DFT results

Q: What does HSE06 hybrid DFT give for a S$_{O}$-N$_{i}$ pair in monoclinic hafnium oxide [P2$_{1}$/c] (remark: S_O–N_i(0) can rearrange into a lower defect; S_O–N_i(-1) can rearrange into a lower defect; S_O–N_i can rearrange into a lower defect; a level of S_O–N_i may be missing)?
A: The metastable ε(0/−) − E$_{v}$ is 2.83 eV and the metastable E$_{c}$ − ε(0/−) is 2.86 eV.

Q: What does HSE06 hybrid DFT give for a Mg$_{Zr}$-Ta$_{Zr}$ pair in baddeleyite (zirconia) (remark: the host may rearrange around Mg_Zr–Ta_Zr(+1))?
A: The metastable ε(+/0) − E$_{v}$ is 1.49 eV and the metastable E$_{c}$ − ε(+/0) is 3.72 eV.

Task: estimate the HSE06 hybrid DFT result for Mg on Al's site next to interstitial Cu in alpha-Al2O3 [R-3c] (remark: Mg_Al–Cu_i can rearrange into a lower defect).
Answer: metastable ε(0/−) − E$_{v}$ 8.01 eV and metastable E$_{c}$ − ε(0/−) 0.10 eV

Task: estimate the PBE0 result for a Sr$_{Hf}$-W$_{Hf}$ pair in HfZrO$_{4}$ (HZO) [Pc] (chemically ordered alloy).
Answer: metastable ε(3−/4−) − E$_{v}$ 5.61 eV